Simulation summary

- zinc-blende SiC, Mn at the Si position (Mn_Si), total magnetic moment 3 μB for q = 0 and 4 μB for q = -1: HISS (remark: such values missed their lab check) relaxation energy in charge state 0, from the equilibrium geometry of charge state -1 0.33 eV, electron–phonon coupling strength (Huang–Rhys factor) in charge state 0, from the geometry of charge state -1 5.2, effective phonon energy ħΩ in charge state 0, along the 0/-1 configuration coordinate 55 meV, relaxation energy in charge state -1, from the equilibrium geometry of charge state 0 0.35 eV, electron–phonon coupling strength (Huang–Rhys factor) in charge state -1, from the geometry of charge state 0 5.5, effective phonon energy ħΩ in charge state -1, along the 0/-1 configuration coordinate 57 meV
- SiH3Cl adsorbed on an IrSi(011) slab (axes b < a < c), Si-terminated and precovered with 19.1 Ir per nm², cell cross-section 1.57 nm^2: RPBE//rev-vdW-DF2 (remark: the same calculation in rev-vdW-DF2 missed its lab check on clean surfaces; it may split as it lands) binding energy to the surface (negative if bound) 0.03 eV
- gas-phase conversion of Nb(NH2)2Cl3 to Nb(NH2)3Cl2 via protonolysis by NH3 with release of HCl: ωB97X-D3(BJ) S(products) − S(reactants) at 298 K and 1 bar 5.3 J/(mol K), reaction zero-point energy change ΔE_ZPE -9.4 kJ/mol
- layered hexagonal (held flat) AlN with Li on 8.33% of the cation sites and Si on 16.7% of the cation sites, stress-free, one quasi-random Al36Si8Li4N48 cell: r²SCAN (remark: not checked against measurements) energy difference from the wurtzite phase, E − E_wurtzite 268.1 meV per formula unit
- amorphous In-Zn-O with In:Zn = 1:3, O atom (neighbours Zn at 1.93 Å (which has 4 O), Zn at 1.97 Å (4 O), In at 2.15 Å (5 O), In at 2.24 Å (6 O)), melt-quench model no. 6, without defects, 1 eV smearing, energy calibration from the experimental ZnO peak position: LAK with a full core hole on r²SCAN geometries (remark: not checked against measurements; a learned potential made the glass) O K-edge XAS cross section at the maximum of the sole peak 1.31 Mb
- Si-O bond scission in Si(OH)3-OGa(OH)2(H2O) (Ga silicate cluster model) by aqueous F⁻, plus 3 explicit H2O, etchant conc. 1 M, proceeding associatively: r²SCAN-D4/SMD//B3LYP-D4 (remark: this method missed its lab check; includes the metal's uptake of water; the metal may hold too few waters; forms with a further bridge, which can be much lower, were left out) Gibbs free energy change at 25 °C from the separated reactants to transition state 1 (Si-F bond-forming step) 38.2 kJ/mol, free energy of the adduct intermediate relative to the isolated reactants at 25 °C -7.7 kJ/mol
- cubic Y2O3, Hf at the Y position next to Ge at the Y position (Hf_Y–Ge_Y), charge -1, spin 1/2, on the Y site with 6 O at a mean 2.28 Å and the Y site with 6 O at a mean 2.28 Å, about C1 symmetry, nucleus: Hf with 6 O at 1.97 to 2.22 Å, part of the defect, 3.86 Å from the atom with the most spin: HSE06 net spin within the atom's Voronoi cell -0.001 electrons, d-projected spin magnetization within the atom's PAW sphere -0.001 electrons
- hexagonal BN, Si at the B position next to Si at the B position (Si_B–Si_B), at the measured lattice, charge 0, atom: N with 1 B at 1.43 Å and 2 Si at 1.64 to 1.75 Å, 1.6 Å from the defect: PBEsol ΔSCF on r²SCAN geometries (remark: such values missed their lab check) N 1s binding energy shift with respect to the pristine bulk -0.66 eV
- 2H-AlN, Zn at the Al position next to Ti at the Al position (Zn_Al–Ti_Al), charge -1, spin 1/2, about Cs symmetry, nucleus: Al with 4 N at 1.84 to 1.90 Å, 3.12 Å from the atom with the most spin, mean of 2 alike: HSE06 ²⁷Al quadrupolar coupling constant 3.33 MHz, nuclear quadrupole coupling asymmetry η 0.78, net spin within the atom's Voronoi cell 0.002 electrons, atomic s spin population ρs (PAW sphere) 0.001 electrons, Np↑ − Np↓ in the atom's PAW sphere 0.001 electrons
- tetragonal SrTiO3 [I4/mcm], Ir on Ti's site, charge +1, spin 1, about C1 symmetry, nucleus: Ir with 6 O at 1.88 to 1.98 Å, part of the defect and with the most spin: PBEsol on HSE06 geometries (remark: transition-metal guests' couplings missed their lab check; some of the distortion may be the host's own; the orbital term is left out, and may be large; the isotropic part lacks core polarization) anisotropic ¹⁹³Ir hyperfine constant b (A∥ = a + 2b) 8.94 MHz
- amorphous In-Ga-Zn-O (In:Ga:Zn = 5:1:3), O atom (bonded to 2 In and 2 Zn; 2.53 Å from the defect) at interstitial H (charge -1; as H on metal; nearest metals Zn at 1.7 Å, In at 1.9 Å, Zn at 2.5 Å, Ga at 2.9 Å and In at 3.2 Å): HSE06 on r²SCAN geometries (remark: such values missed their lab check; a learned potential made the glass; usually not the lowest form at this charge) ¹⁷O quadrupolar coupling constant C_Q 3.99 MHz
- ordered Hf0.5Zr0.5O2 [Pc, monoclinic], Pt at the Hf position (Pt_Hf), ferroelectric orthorhombic phase with alternating (001) planes of Hf and Zr, q = +1, S = 1/2, near-C1 symmetry: PBEsol on HSE06 geometries total spin population on the Hf atoms 0.00 electrons, total spin population on the O atoms 0.67 electrons, total spin population on the Pt atoms 0.33 electrons, total spin population on the Zr atoms 0.00 electrons